First-principles data

Formula & Method & Remark & Result \\
\hline
I4$_1$md TaAs (001)/R-3m Ge$_4$As$_2$Te$_7$ (0001) & r2SCAN+rVV10 & this method failed a lab check: work of separation & interface separation energy 0.44 J/m^2 \\
LiGaO$_2$ (100) with a Pd (001) overlayer & r2SCAN+rVV10 & this method failed a lab check: a work of adhesion's change between two substrates & work of interfacial separation per unit area 1.11 J/m^2; interfacial work of adhesion (bounded above by 2γ of the metal) 1.11 J/m^2; contact angle 118 degrees \\